DFT results

compound; symmetry; case; functional; remark; ΔEf [eV]
Hf3S4Te2; P3m1, #156; neutral Hf-site vacancy (site 1 of 3), 36-atom cell, from the pure elements; PET-OMAD-S (machine-learned potential); doubtful: it includes the strain energy of another functional's geometry; 4.7
PtPd6Au2; C2/m, #12; neutral Pd-site vacancy (next to 1 Au, 8 Pd and 3 Pt), 36-atom cell, from the pure elements; r2SCAN; -; 1.2
Li3Ba2NbN4; C2/c; neutral Nb vacancy, 60-atom cell, from the pure elements; SevenNet-l3i5+D3(BJ) (machine-learned potential); doubtful: a label or description may not fit the structure that was computed; 9.1
In5P4Sb; Cm, #8; neutral Sb self-interstitial, 30-atom cell, from the pure elements; r2SCAN; -; 3.6
PdNiIn2; Fm-3m, #225; neutral Ni-site vacancy, 32-atom cell, from the pure elements; N12; doubtful: it includes the strain energy of another functional's geometry; 0.5
Cd2HgZnS4; P1, #1; neutral F in an interstitial position, 32-atom cell, from the pure elements; r2SCAN+rVV10; -; -1.7
ZrNbSi2As2; P4mm; neutral Nb vacancy, 24-atom cell, from the pure elements; r2SCAN; -; 4.2
Ti6GaSi; P-6m2, #187; neutral Ti-site vacancy (site 2 of 2), 24-atom cell, from the pure elements; AM05; doubtful: it includes the strain energy of another functional's geometry; 2.0
Sr2CaWN4; Pmn2_1, #31; neutral antisite Sr on the Ca sublattice, 32-atom cell, from the pure elements; SevenNet-l3i5 (machine-learned potential); -; 0.2
RuPt14Pd; P4/mmm, #123; neutral Pt-site vacancy (site 5 of 5), 32-atom cell, from the pure elements; HSE06; doubtful: it includes the strain energy of another functional's geometry; 1.0
LaAg2Zn10; P-1, #2; neutral Zn-site vacancy (next to 2 Ag, 1 La and 11 Zn), 26-atom cell, from the pure elements; r2SCAN; -; 1.0
Cr4SnSe8; R-3m; neutral Se vacancy (site 2 of 2), 26-atom cell, from the pure elements; r2SCAN; doubtful: it includes the strain energy of another functional's geometry; 1.5
HfGe2Si3N8; C2/m, #12; neutral N-site vacancy (next to 2 Ge and 2 Si), 56-atom cell, from the pure elements; HSE06; doubtful: it includes the strain energy of another functional's geometry; 4.0
RbVP2S7; C2, #5; neutral P self-interstitial, 33-atom cell, from the pure elements; r2SCAN+D3(BJ)-ATM; -; 1.3
In5Ga3Te8; I4/mmm; neutral H interstitial, 32-atom cell, from the pure elements; r2SCAN; -; 0.4
Sn2SSe2Te; C2/m, #12; neutral Se-site vacancy, 24-atom cell, from the pure elements; SevenNet-0+D3(BJ) (machine-learned potential); -; 1.1
BaInP; P4/nmm; neutral Ba vacancy, 24-atom cell, from the pure elements; HSE06; doubtful: it includes the strain energy of another functional's geometry; 5.4
La2Nb2O5S2; I4/mmm, #139; neutral B in an interstitial position, 33-atom cell, from the pure elements; r2SCAN; -; 1.1
BaIrPtGa2; P4/nmm, #129; neutral antisite Pt on the Ir sublattice, 30-atom cell, from the pure elements; PBEsol; -; -0.9
AuGeAs2; I-42d, #122; neutral Ge-site vacancy, 32-atom cell, from the pure elements; PET-OMat-S (machine-learned potential); -; 2.0
Pd13In3; Amm2; neutral Pd vacancy (site 2 of 7), 32-atom cell, Pd-rich; GAM; doubtful: it includes the strain energy of another functional's geometry; 1.3
CsNa2CuO2; I4/mmm, #139; neutral Cu-site vacancy, 30-atom cell, from the pure elements; r2SCAN; -; 1.5
RuCuZn2; C2/m, #12; neutral antisite Zn on the Cu sublattice, 36-atom cell, from the pure elements; BEEF-vdW; doubtful: it includes the strain energy of another functional's geometry; 0.2
In3AlAs2Sb2; Pmm2; neutral In-on-Sb antisite (next to 4 In), 32-atom cell, from the pure elements; PBEsol; -; 1.2
V2HfTa2C5; R3m; neutral Hf vacancy, 40-atom cell, from the pure elements; HSE06; doubtful: it includes the strain energy of another functional's geometry; 6.1
BaSrAl4; F-43m, #216; neutral Ba-site vacancy, 24-atom cell, from the pure elements; r2SCAN; -; 2.0
SrCa2Zn2Si2; R-3m, #166; neutral Zn-site vacancy, 28-atom cell, from the pure elements; HSE06; doubtful: it includes the strain energy of another functional's geometry; 1.6
InGa2P2As; P3m1, #156; neutral P-site vacancy (site 1 of 4), 36-atom cell, from the pure elements; PBEsol; -; 3.2
Sr3Bi2; R-3c, #167; neutral Bi-site vacancy, 30-atom cell, Bi-rich; MACE-MPA-0 (machine-learned potential); -; 2.6
InAl5P4Sb2; P3m1; neutral Al-on-Sb antisite (next to 1 Al and 3 In), 48-atom cell, from the pure elements; PET-OMAD-S (machine-learned potential); -; 0.7
SnSi3Ge4; Pm; neutral Si vacancy (site 1 of 6), 32-atom cell, from the pure elements; TPSS; doubtful: it includes the strain energy of another functional's geometry; 1.6
Hf4ZrS9Se; P3m1; neutral Hf interstitial, 60-atom cell, from the pure elements; rev-vdW-DF2; doubtful: it includes the strain energy of another functional's geometry; -1.3